Relaxed structures from a DFT study of Cr on Al's site in Ga3AlP4 (P-43m)

They can include metastable forms and reference structures, such as a clean host or a free molecule. Learned potentials proposed many of the starting structures, and made any amorphous part.

A periodic cell (Al5CrGa18P24, net moment 3 μB), relaxed in HSE06:
48
Lattice="-5.4595 -5.4595 5.4595 -5.4595 5.4595 5.4595 -5.4595 0 -10.9189" pbc="T T T"
P -6.817 1.364 -6.825
Ga -8.191 -2.739 -5.473
Al -5.455 0.002 -5.459
Ga -8.168 2.742 -5.469
P -9.575 -4.13 -4.146
P -6.831 -1.364 -4.107
P -9.558 1.394 -4.103
Ga -10.914 -2.754 -2.756
Ga -13.589 0.018 -2.786
Ga -5.467 -2.725 -2.735
Ga -8.195 0.01 -2.742
Ga -2.73 0.001 -2.717
Ga -10.925 2.767 -2.743
P -6.833 -4.09 -1.373
P -9.557 -1.37 -1.382
P -4.109 -1.359 -1.366
P -14.92 -1.328 -1.422
P -12.267 1.375 -1.379
P -6.824 1.365 -1.366
P -9.55 4.103 -1.366
Ga -8.191 -2.722 -0.001
Al -10.91 0.004 -0.011
Al -5.47 0 0.009
Ga -8.188 2.732 -0.001
P -9.55 -4.091 1.369
P -12.271 -1.356 1.362
P -6.824 -1.372 1.382
P -1.452 -1.315 1.416
P -9.553 1.366 1.365
P -4.114 1.373 1.374
P -6.829 4.105 1.367
Ga -10.915 -2.724 2.732
Ga -13.652 -0.001 2.715
Ga -8.186 0.009 2.741
Ga -5.453 2.764 2.738
Ga -5.467 -2.755 2.757
Ga -2.79 0.019 2.782
P -9.555 -1.359 4.105
P -4.125 -1.37 4.12
P -6.823 1.395 4.101
P -6.813 -4.128 4.15
Ga -8.195 -2.735 5.468
Al -10.928 0.007 5.459
Al -5.461 0.021 5.459
Ga -8.207 2.747 5.468
Cr -5.457 5.342 5.452
P -6.796 -1.371 6.796
P -9.561 1.366 6.826

A periodic cell (Al5CrGa18P24, charge -1, net moment 4 μB), relaxed in HSE06:
48
Lattice="-5.4595 -5.4595 5.4595 -5.4595 5.4595 5.4595 -5.4595 0 -10.9189" pbc="T T T"
P -6.841 1.363 -6.834
Al -5.477 0.004 -5.485
Ga -8.196 2.763 -5.492
Ga -8.201 -2.766 -5.432
P -6.825 -1.357 -4.104
P -9.565 1.396 -4.106
P -9.502 -4.134 -4.037
Ga -13.599 -0.024 -2.767
Ga -2.769 0.012 -2.777
Ga -10.892 -2.761 -2.741
Ga -5.465 -2.719 -2.724
Ga -8.202 0.014 -2.75
Ga -10.952 2.76 -2.736
P -4.096 -1.358 -1.372
P -9.561 -1.348 -1.366
P -12.276 1.359 -1.363
P -6.827 1.368 -1.376
P -9.552 4.094 -1.362
P -6.795 -4.082 -1.326
Ga -8.19 -2.707 -0.002
Al -10.921 0.007 0.009
Al -5.46 0.006 -0.01
Ga -8.191 2.729 -0.002
P -9.585 -4.082 1.324
P -12.284 -1.358 1.371
P -6.82 -1.348 1.364
P -1.414 -1.324 1.412
P -9.554 1.369 1.374
P -4.104 1.359 1.361
P -6.829 4.093 1.36
Ga -5.487 -2.762 2.737
Ga -10.916 -2.719 2.722
Ga -8.178 0.014 2.747
Ga -5.428 2.76 2.733
Ga -13.612 0.012 2.774
Ga -2.781 -0.024 2.764
P -6.879 -4.133 4.034
P -9.557 -1.356 4.102
P -4.128 -1.397 4.127
P -6.815 1.396 4.103
Ga -8.18 -2.764 5.428
Cr -5.462 -5.452 5.459
Al -10.904 0.004 5.484
Al -5.461 0.006 5.459
Ga -8.183 2.763 5.489
P -6.793 -1.397 6.789
P -9.538 1.363 6.832
P -9.507 -1.323 9.505

A periodic cell (Al5CrGa18P24, charge -2, net moment 5 μB), relaxed in HSE06:
48
Lattice="-5.4595 -5.4595 5.4595 -5.4595 5.4595 5.4595 -5.4595 0 -10.9189" pbc="T T T"
P -6.809 1.342 -6.857
Al -5.449 0.009 -5.49
Ga -8.193 2.722 -5.519
Ga -8.204 -2.733 -5.419
P -9.535 -4.071 -4.07
P -6.8 -1.331 -4.099
P -9.559 1.379 -4.103
P -12.297 4.064 -4.08
Ga -10.883 -2.731 -2.743
Ga -5.46 -2.709 -2.718
Ga -13.657 -0.057 -2.712
Ga -8.199 0.014 -2.741
Ga -2.717 0.045 -2.727
Ga -10.975 2.718 -2.73
P -4.072 -1.365 -1.368
P -6.823 1.377 -1.375
P -9.555 4.087 -1.383
P -6.812 -4.084 -1.339
P -9.563 -1.326 -1.341
P -12.305 1.343 -1.335
Ga -8.19 -2.702 -0.001
Al -10.939 0.009 0.026
Al -5.442 0.009 -0.028
Ga -8.191 2.744 -0.002
P -9.568 -4.083 1.339
P -6.818 -1.325 1.34
P -4.075 1.343 1.333
P -12.308 -1.366 1.365
P -9.558 1.377 1.373
P -6.826 4.084 1.38
Ga -10.922 -2.709 2.715
Ga -5.496 -2.731 2.739
Ga -2.723 -0.056 2.709
Ga -13.662 0.045 2.723
Ga -8.183 0.014 2.74
Ga -5.404 2.719 2.728
P -6.842 -4.071 4.066
P -4.108 -1.373 4.11
P -9.581 -1.333 4.098
P -6.821 1.379 4.101
P -4.085 4.068 4.08
Ga -8.175 -2.734 5.414
Cr -5.463 -5.453 5.461
Al -10.932 0.008 5.49
Al -5.46 -0.007 5.458
Ga -8.188 2.721 5.515
P -6.811 -1.373 6.806
P -9.571 1.342 6.854

A periodic cell (Al5CrGa18P24, charge +3), relaxed in HSE06 with forces of up to 0.11 eV/Å left:
48
Lattice="-5.4595 -5.4595 5.4595 -5.4595 5.4595 5.4595 -5.4595 0 -10.9189" pbc="T T T"
P -6.721 -1.254 -9.647
Ga -8.21 0.078 -8.163
P -9.538 -1.361 -6.836
P -6.832 1.387 -6.802
Ga -8.159 -2.711 -5.51
Al -5.473 0.001 -5.426
Ga -8.176 2.723 -5.382
P -9.638 -4.162 -4.174
P -6.837 -1.385 -4.086
P -9.551 1.343 -4.096
Ga -10.972 -2.71 -2.714
Ga -2.768 -0.053 -2.749
Ga -8.172 -0.014 -2.712
Ga -10.825 2.719 -2.711
Ga -5.466 2.716 -2.722
P -6.831 -4.09 -1.385
P -9.54 -1.393 -1.383
P -12.268 1.385 -1.387
P -6.825 1.362 -1.357
P -4.123 -1.351 -1.35
P -9.56 4.125 -1.346
Ga -8.191 -2.753 -0.002
Al -10.891 -0.001 -0.028
Al -5.49 -0.003 0.026
Ga -8.188 2.715 -0.001
P -12.257 -1.348 1.349
P -6.822 4.127 1.346
P -9.549 -4.089 1.382
P -6.84 -1.396 1.381
P -9.552 1.362 1.355
P -4.117 1.387 1.385
Ga -5.405 -2.71 2.709
Ga -13.616 -0.053 2.745
Ga -8.207 -0.014 2.709
Ga -10.917 2.714 2.716
Ga -5.552 2.722 2.707
P -9.544 -1.383 4.083
P -6.827 1.343 4.092
P -6.743 -4.167 4.179
Al -10.909 0.002 5.424
Ga -8.201 2.72 5.379
Cr -5.464 -5.441 5.464
Ga -8.222 -2.71 5.506
Al -5.459 0.002 5.457
P -6.842 -1.357 6.833
P -9.549 1.384 6.803
Ga -8.165 0.077 8.155
P -9.668 -1.247 9.651

A periodic cell (Al5CrGa18P24, charge +3), relaxed in HSE06:
48
Lattice="-5.4595 -5.4595 5.4595 -5.4595 5.4595 5.4595 -5.4595 0 -10.9189" pbc="T T T"
P -9.541 -1.341 -6.826
P -6.841 1.384 -6.824
Cr -10.916 -5.457 -5.455
Ga -8.176 -2.718 -5.5
Al -5.466 0.012 -5.464
Ga -8.196 2.726 -5.434
P -9.58 -4.098 -4.114
P -6.825 -1.371 -4.086
P -9.56 1.356 -4.105
P -4.095 1.369 -4.074
Ga -8.193 -0.009 -2.751
Ga -10.96 -2.72 -2.733
Ga -13.638 0.021 -2.731
Ga -2.719 -0.006 -2.728
Ga -10.871 2.72 -2.73
Ga -5.462 2.729 -2.739
P -6.831 -4.092 -1.369
P -9.559 -1.379 -1.372
P -4.097 -1.356 -1.362
P -12.273 1.387 -1.377
P -6.845 1.357 -1.36
P -9.558 4.113 -1.356
Ga -8.184 -2.735 -0.016
Al -10.914 -0.003 -0.011
Al -5.463 -0.006 0
Ga -8.186 2.726 -0.001
P -1.342 -1.335 1.344
P -12.289 -1.357 1.368
P -6.836 -1.384 1.384
P -9.553 1.358 1.37
P -4.111 1.386 1.371
P -6.834 4.113 1.357
Ga -5.41 -2.718 2.732
Ga -13.647 -0.007 2.729
Ga -8.189 -0.01 2.726
Ga -2.74 0.024 2.727
Ga -10.912 2.723 2.721
Ga -5.504 2.725 2.723
P -6.795 -4.103 4.121
P -9.557 -1.375 4.107
P -6.825 1.352 4.1
Ga -8.188 2.718 5.423
Ga -8.193 -2.726 5.484
Al -10.909 0.009 5.456
Al -5.466 -0.01 5.461
P -6.839 -1.351 6.826
P -9.542 1.383 6.826
P -9.582 -1.327 9.571

A periodic cell (Al5CrGa18P24, charge +2, net moment 1 μB), relaxed in HSE06 with forces of up to 0.13 eV/Å left:
48
Lattice="-5.4595 -5.4595 5.4595 -5.4595 5.4595 5.4595 -5.4595 0 -10.9189" pbc="T T T"
P -6.796 -1.333 -9.578
P -6.828 1.381 -6.823
Ga -8.18 -2.722 -5.493
Al -5.464 -0.002 -5.447
Ga -8.181 2.724 -5.431
P -9.579 -4.103 -4.123
P -6.831 -1.371 -4.096
P -9.549 1.356 -4.105
Ga -10.945 -2.722 -2.733
Ga -13.637 0.024 -2.739
Ga -8.19 -0.012 -2.733
Ga -2.729 -0.013 -2.738
Ga -10.868 2.719 -2.732
Ga -5.458 2.721 -2.734
P -9.548 -1.38 -1.377
P -4.1 -1.352 -1.372
P -12.273 1.384 -1.381
P -6.823 1.362 -1.373
P -9.552 4.12 -1.364
Ga -8.187 -2.744 -0.004
Al -10.903 -0.004 -0.014
Al -5.472 -0.007 0.002
Ga -8.184 2.716 -0.008
P -6.824 4.117 1.348
P -9.547 -4.092 1.369
P -12.272 -1.352 1.355
P -6.828 -1.378 1.365
P -9.545 1.364 1.358
P -4.103 1.385 1.366
Ga -5.427 -2.721 2.72
Ga -13.641 -0.014 2.721
Ga -8.188 -0.013 2.723
Ga -2.736 0.026 2.725
Ga -10.921 2.716 2.717
Ga -5.499 2.727 2.719
P -6.794 -4.103 4.111
P -9.542 -1.373 4.089
P -4.081 -1.35 4.083
P -12.289 1.366 4.078
P -6.821 1.357 4.088
Al -10.912 -0.001 5.436
Ga -8.198 2.716 5.409
Cr -5.464 -5.453 5.461
Ga -8.191 -2.723 5.478
Al -5.456 0 5.451
P -6.829 -1.347 6.822
P -9.545 1.379 6.813
P -9.586 -1.322 9.575

A periodic cell (Al5CrGa18P24, charge +1, net moment 2 μB), relaxed in DD-RSH-CAM with forces of up to 0.11 eV/Å left:
48
Lattice="-5.4595 -5.4595 5.4595 -5.4595 5.4595 5.4595 -5.4595 0 -10.9189" pbc="T T T"
Ga -8.199 0.033 -8.176
P -6.82 1.37 -6.814
Ga -8.173 -2.71 -5.491
Al -5.461 0 -5.45
Ga -8.185 2.73 -5.434
P -9.557 -4.09 -4.099
P -6.825 -1.366 -4.097
P -9.553 1.358 -4.097
P -4.098 1.366 -4.094
Ga -10.944 -2.71 -2.718
Ga -8.184 -0.005 -2.727
Ga -2.745 -0.024 -2.743
Ga -10.885 2.728 -2.724
Ga -5.462 2.725 -2.725
P -9.55 -1.367 -1.363
P -4.11 -1.359 -1.364
P -12.278 1.367 -1.37
P -6.823 1.36 -1.361
P -9.557 4.106 -1.356
Ga -8.189 -2.739 -0.002
Al -10.912 0.001 -0.007
Al -5.467 0.002 0.003
Ga -8.189 2.726 -0.002
P -12.27 -1.36 1.358
P -6.828 -1.366 1.36
P -1.368 -1.36 1.362
P -9.554 1.359 1.357
P -4.104 1.369 1.367
P -6.821 4.105 1.355
Ga -5.436 -2.711 2.713
Ga -13.633 -0.025 2.739
Ga -8.196 -0.006 2.723
Ga -10.918 2.723 2.72
Ga -5.49 2.732 2.723
P -6.82 -4.092 4.097
P -9.556 -1.366 4.095
P -4.098 -1.353 4.094
P -12.282 1.365 4.09
P -6.825 1.358 4.091
Al -10.919 -0.001 5.448
Ga -8.197 2.725 5.426
Cr -5.469 -5.445 5.47
Ga -8.205 -2.712 5.484
Al -5.46 0.012 5.458
P -6.824 -1.35 6.821
P -9.56 1.368 6.815
Ga -8.183 0.029 8.175
P -9.568 -1.344 9.57

A periodic cell (Al5CrGa18P24, net moment 3 μB), relaxed in DD-RSH-CAM:
48
Lattice="-5.4595 -5.4595 5.4595 -5.4595 5.4595 5.4595 -5.4595 0 -10.9189" pbc="T T T"
P -6.811 1.36 -6.821
Ga -8.19 -2.738 -5.47
Al -5.453 0.001 -5.459
Ga -8.164 2.74 -5.469
P -9.576 -4.125 -4.139
P -6.826 -1.36 -4.108
P -9.559 1.393 -4.105
Ga -10.912 -2.748 -2.75
Ga -13.578 0.022 -2.797
Ga -5.466 -2.725 -2.735
Ga -8.194 0.01 -2.743
Ga -2.732 0.004 -2.72
Ga -10.925 2.763 -2.737
P -6.829 -4.091 -1.368
P -9.557 -1.363 -1.376
P -4.111 -1.355 -1.365
P -14.903 -1.339 -1.445
P -12.264 1.371 -1.372
P -6.822 1.363 -1.364
P -9.55 4.106 -1.362
Ga -8.191 -2.722 -0.001
Al -10.91 0.004 -0.008
Al -5.47 0 0.005
Ga -8.188 2.731 -0.001
P -9.554 -4.092 1.365
P -12.269 -1.353 1.361
P -6.823 -1.366 1.376
P -1.467 -1.324 1.437
P -9.556 1.364 1.363
P -4.117 1.369 1.366
P -6.829 4.108 1.364
Ga -10.916 -2.724 2.732
Ga -13.651 0.002 2.717
Ga -8.186 0.009 2.741
Ga -5.454 2.759 2.731
Ga -5.47 -2.75 2.752
Ga -2.801 0.024 2.793
P -6.815 -4.122 4.144
P -9.56 -1.355 4.107
P -4.133 -1.37 4.127
P -6.822 1.394 4.103
Ga -8.197 -2.732 5.466
Al -10.929 0.006 5.459
Al -5.461 0.025 5.458
Ga -8.21 2.746 5.468
Cr -5.456 5.326 5.451
P -6.788 -1.371 6.789
P -9.567 1.363 6.823

A periodic cell (Al5CrGa18P24, charge -1, net moment 4 μB), relaxed in DD-RSH-CAM:
48
Lattice="-5.4595 -5.4595 5.4595 -5.4595 5.4595 5.4595 -5.4595 0 -10.9189" pbc="T T T"
P -6.835 1.357 -6.834
Al -5.475 0.002 -5.489
Ga -8.19 2.755 -5.493
Ga -8.193 -2.757 -5.43
P -6.817 -1.349 -4.105
P -9.567 1.394 -4.108
P -9.486 -4.115 -4.021
Ga -13.592 -0.025 -2.772
Ga -2.776 0.013 -2.785
Ga -10.889 -2.752 -2.733
Ga -5.464 -2.72 -2.725
Ga -8.202 0.014 -2.75
Ga -10.953 2.751 -2.729
P -4.098 -1.357 -1.372
P -9.562 -1.339 -1.359
P -12.275 1.353 -1.355
P -6.824 1.365 -1.374
P -9.553 4.093 -1.36
P -6.788 -4.082 -1.318
Ga -8.19 -2.705 -0.002
Al -10.922 0.006 0.014
Al -5.459 0.006 -0.015
Ga -8.191 2.726 -0.002
P -9.592 -4.082 1.317
P -12.283 -1.357 1.37
P -6.819 -1.339 1.356
P -1.428 -1.344 1.426
P -9.556 1.365 1.373
P -4.105 1.353 1.353
P -6.828 4.092 1.359
Ga -5.49 -2.752 2.729
Ga -10.916 -2.72 2.723
Ga -8.179 0.014 2.747
Ga -5.427 2.752 2.727
Ga -13.604 0.013 2.783
Ga -2.788 -0.026 2.769
P -6.895 -4.115 4.018
P -4.134 -1.395 4.133
P -9.564 -1.349 4.103
P -6.813 1.394 4.105
Ga -8.187 -2.756 5.425
Cr -5.462 -5.45 5.459
Al -10.906 0.002 5.488
Al -5.461 0.009 5.459
Ga -8.19 2.755 5.489
P -6.787 -1.396 6.784
P -9.544 1.357 6.832
P -9.493 -1.342 9.492

A periodic cell (Al5CrGa18P24, charge -2, net moment 5 μB), relaxed in DD-RSH-CAM:
48
Lattice="-5.4595 -5.4595 5.4595 -5.4595 5.4595 5.4595 -5.4595 0 -10.9189" pbc="T T T"
P -6.805 1.338 -6.857
Al -5.447 0.008 -5.494
Ga -8.189 2.718 -5.52
Ga -8.2 -2.728 -5.417
P -9.526 -4.06 -4.06
P -6.793 -1.326 -4.101
P -9.561 1.377 -4.105
P -12.304 4.055 -4.072
Ga -10.881 -2.725 -2.738
Ga -5.46 -2.71 -2.718
Ga -13.654 -0.059 -2.715
Ga -8.199 0.012 -2.742
Ga -2.721 0.047 -2.731
Ga -10.977 2.713 -2.725
P -4.073 -1.365 -1.368
P -6.821 1.373 -1.374
P -9.555 4.087 -1.382
P -6.807 -4.086 -1.333
P -9.565 -1.32 -1.335
P -12.304 1.338 -1.329
Ga -8.19 -2.702 -0.001
Al -10.941 0.009 0.031
Al -5.441 0.009 -0.033
Ga -8.191 2.741 -0.002
P -9.573 -4.086 1.333
P -6.816 -1.318 1.333
P -4.077 1.339 1.326
P -12.307 -1.365 1.365
P -9.56 1.373 1.372
P -6.826 4.084 1.38
Ga -10.922 -2.71 2.716
Ga -5.498 -2.725 2.734
Ga -2.727 -0.058 2.712
Ga -13.657 0.047 2.728
Ga -8.182 0.012 2.74
Ga -5.402 2.715 2.724
P -6.851 -4.061 4.056
P -4.113 -1.37 4.114
P -9.587 -1.328 4.1
P -6.819 1.377 4.102
P -4.078 4.059 4.073
Ga -8.179 -2.729 5.412
Cr -5.463 -5.451 5.462
Al -10.934 0.007 5.494
Al -5.46 -0.004 5.458
Ga -8.193 2.717 5.516
P -6.806 -1.37 6.802
P -9.575 1.337 6.854

A periodic cell (Al5CrGa18P24, charge +3), relaxed in DD-RSH-CAM with forces of up to 0.16 eV/Å left:
48
Lattice="-5.4595 -5.4595 5.4595 -5.4595 5.4595 5.4595 -5.4595 0 -10.9189" pbc="T T T"
P -6.72 -1.256 -9.65
Ga -8.204 0.081 -8.165
P -9.538 -1.353 -6.836
P -6.832 1.387 -6.793
Ga -8.16 -2.71 -5.518
Al -5.474 0 -5.423
Ga -8.181 2.729 -5.377
P -9.634 -4.165 -4.169
P -6.84 -1.385 -4.089
P -9.552 1.337 -4.098
P -4.091 1.367 -4.079
Ga -10.979 -2.71 -2.713
Ga -2.77 -0.064 -2.75
Ga -8.171 -0.013 -2.711
Ga -10.818 2.724 -2.714
Ga -5.465 2.715 -2.721
P -9.542 -1.393 -1.383
P -12.264 1.384 -1.389
P -6.822 1.36 -1.352
P -4.134 -1.349 -1.347
P -9.563 4.127 -1.337
Ga -8.191 -2.754 -0.003
Al -10.889 0.001 -0.032
Al -5.491 -0.001 0.03
Ga -8.188 2.717 -0.001
P -12.248 -1.346 1.345
P -6.817 4.129 1.339
P -6.837 -1.396 1.38
P -9.555 1.359 1.351
P -4.121 1.386 1.387
Ga -5.398 -2.708 2.707
Ga -13.614 -0.065 2.747
Ga -8.207 -0.014 2.708
Ga -10.918 2.713 2.715
Ga -5.557 2.727 2.711
P -9.541 -1.384 4.085
P -6.826 1.338 4.094
P -12.29 1.366 4.074
P -6.743 -4.17 4.171
Al -10.907 0 5.42
Ga -8.198 2.726 5.372
Cr -5.466 -5.434 5.467
Ga -8.219 -2.711 5.512
Al -5.46 0.001 5.457
P -6.841 -1.35 6.833
P -9.549 1.382 6.795
Ga -8.172 0.079 8.157
P -9.673 -1.245 9.658

A periodic cell (Al5CrGa18P24, charge +3), relaxed in DD-RSH-CAM:
48
Lattice="-5.4595 -5.4595 5.4595 -5.4595 5.4595 5.4595 -5.4595 0 -10.9189" pbc="T T T"
Cr -5.468 0.006 -10.902
P -9.557 -1.347 -6.818
P -6.829 1.379 -6.822
Ga -8.173 -2.714 -5.497
Al -5.461 0.005 -5.473
Ga -8.194 2.723 -5.442
P -9.552 -4.078 -4.097
P -6.82 -1.358 -4.088
P -9.561 1.356 -4.102
P -4.112 1.368 -4.085
Ga -10.946 -2.722 -2.732
Ga -8.192 -0.008 -2.744
Ga -2.723 0.002 -2.737
Ga -10.882 2.713 -2.725
P -6.817 -4.089 -1.362
P -9.564 -1.367 -1.359
P -4.1 -1.354 -1.358
P -12.28 1.371 -1.37
P -6.84 1.357 -1.355
P -9.56 4.113 -1.362
Ga -8.18 -2.734 -0.013
Al -10.919 -0.003 -0.001
Al -5.459 -0.003 -0.004
Ga -8.183 2.732 -0.003
P -12.288 -1.357 1.363
P -6.835 -1.37 1.37
P -1.371 -1.367 1.371
P -9.553 1.36 1.361
P -4.107 1.375 1.367
P -6.83 4.114 1.358
Ga -10.923 -2.726 2.725
Ga -5.421 -2.719 2.725
Ga -13.636 0 2.728
Ga -8.186 -0.004 2.727
Ga -2.743 0.012 2.738
Ga -10.909 2.729 2.713
Ga -5.486 2.727 2.725
P -6.818 -4.085 4.1
P -9.564 -1.361 4.104
P -6.819 1.354 4.098
Ga -8.191 2.713 5.425
Ga -8.197 -2.725 5.474
Al -10.911 0.004 5.459
Al -5.464 -0.004 5.461
P -6.826 -1.355 6.815
P -9.551 1.376 6.822
Ga -8.182 0.002 8.182
P -9.57 -1.345 9.565

A periodic cell (Al5CrGa18P24, charge +2, net moment 1 μB), relaxed in DD-RSH-CAM:
48
Lattice="-5.4595 -5.4595 5.4595 -5.4595 5.4595 5.4595 -5.4595 0 -10.9189" pbc="T T T"
P -6.82 1.382 -6.826
Ga -8.176 -2.714 -5.492
Al -5.457 0 -5.462
Ga -8.184 2.723 -5.437
P -9.552 -4.086 -4.109
P -6.814 -1.361 -4.107
P -9.551 1.354 -4.102
P -4.094 1.363 -4.102
Ga -10.934 -2.718 -2.73
Ga -8.187 -0.013 -2.739
Ga -2.734 -0.012 -2.739
Ga -10.879 2.715 -2.731
Ga -5.456 2.721 -2.735
P -9.551 -1.364 -1.368
P -4.098 -1.355 -1.365
P -12.271 1.376 -1.368
P -6.825 1.363 -1.373
P -9.555 4.109 -1.366
Ga -8.186 -2.745 -0.008
Al -10.907 -0.006 0
Al -5.469 -0.001 -0.01
Cr -0.006 0.004 0.004
Ga -8.185 2.72 -0.003
P -6.822 -1.367 1.349
P -12.273 -1.355 1.359
P -1.371 -1.36 1.36
P -9.549 1.361 1.36
P -4.101 1.379 1.355
P -6.82 4.113 1.352
Ga -5.436 -2.717 2.717
Ga -13.64 -0.013 2.726
Ga -8.185 -0.014 2.723
Ga -2.739 0.019 2.732
Ga -10.919 2.722 2.718
Ga -5.488 2.725 2.719
P -6.816 -4.088 4.093
P -9.556 -1.359 4.091
P -4.098 -1.344 4.091
P -12.277 1.362 4.085
P -6.815 1.352 4.085
Al -10.918 -0.002 5.446
Ga -8.193 2.709 5.415
Ga -8.196 -2.716 5.47
Al -5.46 0.005 5.458
P -6.823 -1.348 6.819
P -9.556 1.377 6.814
Ga -8.177 0.017 8.176
P -9.558 -1.343 9.557
